At the DFT (r2SCAN) level, an O vacancy with added H and F near the interface of SiO2 on Si(001) (model 2) (distance from interface 1 into the Si: 0.8 Å) (remark: one site in one model; not checked against measurements) shows a binding energy (positive if bound) relative to a free H atom and a free F atom (charge 0 before and after) of 6.99 eV, a binding energy (positive if bound) relative to a free H atom and a free F atom (Fermi level at the VBM of Si) of 6.99 eV, a binding energy (positive if bound) relative to a free H atom and a free F atom (Fermi level at mid-gap of Si) of 6.99 eV and a binding energy (positive if bound) relative to a free H atom and a free F atom (Fermi level at the CBM of Si) of 6.99 eV.